Simulation summary

According to r2SCAN, Ta2IrCo2 (P4/mbm) has a DOS within ~0.4 eV of E_F of 0.822 states/eV per atom. According to HSE06, B3 C1 Co4 Er4 (Fmmm) has a net spin moment of 1.36 μB per atom. According to HISS, Zr substituting for Al (site 1 of 2) in D022 TiAl₃ (I4/mmm) (substitution level 1/27) has a DOS within ~0.4 eV of E_F of 0.347 states/eV per atom. At the HSE06 level, C4 Hf1 Nb1 Ta2 (R3m) shows a computed E_g of 0.00 eV. According to PET-OMAD-S (machine-learned potential), Cd1 Na2 S1 Se3 Si1 (Cm) has a Hill-averaged shear modulus G_H of 13.94 GPa, an E_VRH of 35.79 GPa, a highest zone-center phonon frequency of the computed cell of 475.2 cm-1, a ΔH_mix relative to Na₂CdSiSe₄ (I-42m) and Na₂CdSiS₄ (I-42m) of 2.147 meV atom⁻¹, an isotropic Poisson ratio (VRH) of 0.284 and a longitudinal sound velocity v_l (polycrystalline) of 3.314 km/s. According to r2SCAN, Al2 S1 Se1 Te1 (Cc) has an E_f of -0.96 eV per atom. According to r2SCAN, Fe1 Sc4 Zn3 (P4/mmm) has a mean atomic volume of 17.6 Å3/atom. At the LDA level, Al1 As4 Ga2 In1 (Pmm2) shows a computed largest eigenvalue gap in the neighborhood of the Fermi level of 0.325 eV and a computed occupied-unoccupied gap of 0.325 eV.